[DFT (PBEsol)] ε-tricobalt nitride, no spin: density of states within about 0.2 eV of the Fermi level = 1.694 states/eV per atom, energy relative to the ferromagnetic start = 29.83 meV per Co atom
[SCAN] W2RuPt (space group P4/mmm), on the lattice of W2RuNi (remark: doubtful): density of states within about 0.2 eV of the Fermi level = 0.381 states/eV per atom
[AM05] Au₆InSn (space group Cmmm, no. 65), +0.75% shear strain between [100] and [010]: density of states within about 0.2 eV of the Fermi level = 0.371 states/eV per atom
[DFT (PBEsol)] palladium trifluoride (space group R3̄c, no. 167), +3.6% biaxial strain in the (10-10) plane: density of states within about 0.2 eV of the Fermi level = 0.695 states/eV per atom, energy relative to the unstrained cell = 6.662 meV/atom, mean in-plane stress, positive in tension = 2.769 GPa
[r2SCAN+rVV10] PdCu (space group Pmmn, no. 59) (remark: doubtful: the average over energy may be far from the value at the Fermi level itself, and can even change the other way): density of states within about 0.2 eV of the Fermi level = 0.534 states/eV per atom
[r2SCAN meta-GGA] Fe₆PtNi (space group Fm3̄m, no. 225): density of states within about 0.2 eV of the Fermi level = 0.979 states/eV per atom, spin polarisation near the Fermi level = -74.66 %, largest spin moment on one atom = 2.876 μB
[HSE06 hybrid DFT] YCoIn (space group C2/m) (remark: doubtful: it relaxed to a cell whose proportions differ from the given one's by over 8%): density of states within about 0.2 eV of the Fermi level = 0.469 states/eV per atom, shear modulus (Hill average) = 37.83 GPa, Young's modulus (Hill average) = 97.31 GPa, Poisson's ratio (Hill average) = 0.286, longitudinal speed of sound in a polycrystal = 4.196 km/s, transverse speed of sound in a polycrystal = 2.297 km/s
[DFT (PBEsol)] VCo₂Pb (space group Fm3̄m, no. 225): density of states within about 0.2 eV of the Fermi level = 1.201 states/eV per atom, mean Fermi velocity = 1.362 10⁵ m/s, spin polarisation near the Fermi level = 55.80 %, shear modulus (Hill average) = 51.47 GPa, Young's modulus (Hill average) = 141.0 GPa, elastic constant C11 = 217.7 GPa